{"compound": "fluorine substituting for selenium in a free-standing black-phosphorus-like puckered GeSe monolayer", "method": "r2SCAN+rVV10", "remark": "a lower bound, as the guest's own compounds aren't counted; not checked against measurements", "formation energy when neutral (Ge-rich, with F from F2 gas) [eV]": -1.61, "formation energy when neutral (Se-rich, with F from F2 gas) [eV]": -1.44}
{"compound": "diamond cubic Si", "space_group": "Fd-3m", "system": "Al on Si's site next to Se on Si's site, charge 0, spin 1/2, about C3v symmetry, nucleus: Si with 4 Si at 2.36 Å, 3.7 Å from the atom with the most spin, mean of 6 alike", "method": "PBEsol on HSE06 geometries", "remark": "probably depends on the cell's size; the isotropic part lacks core polarization", "isotropic ²⁹Si hyperfine coupling a [MHz]": -13.8, "axial ²⁹Si hyperfine coupling b (A∥ = a + 2b) [MHz]": -0.66}
{"compound": "SiN(C(CH3)(NCH3))(CH3) adsorbed on Co/Si-terminated CoSi2(110)", "method": "rev-vdW-DF2", "shortest bond from adsorbate N to surface Co [Å]": 2.02, "shortest bond from adsorbate Si to surface Co [Å]": 2.42, "shortest bond from adsorbate Si to surface Si [Å]": 2.58, "longest C-N bond length within the adsorbate [Å]": 1.47, "C-C bond length within the adsorbate [Å]": 1.50, "N-Si bond length within the adsorbate [Å]": 1.78}
{"compound": "the reaction Cu(acac)2* → Cu(CH3C(O)CHC(CH2)O)(acac)* + H* on Al-terminated θ-CuAl2(001) precovered with 1.6 CH3CH(CH2)CH3 per nm²", "system": "1.83 nm² cell, acac: acetylacetonate", "method": "rev-vdW-DF2", "remark": "this method missed its lab check on clean surfaces' barriers; the surface itself rearranges; a bond is so stretched that an adsorbate may be little more than its pieces; the layer rearranges into a lower form than its reference; an adsorbed state may be short-lived; it may split as it lands; counts from the reactant's rearranged layer", "activation barrier from the adsorbed reactant [eV]": 1.01}